DFT results

Ag self-diffusion in bulk fcc Ag by RPBE (remark: the same calculation in r2SCAN missed its lab check) => migration barrier of the Ag vacancy 0.52 eV, migration barrier of the Ag self-interstitial 0.07 eV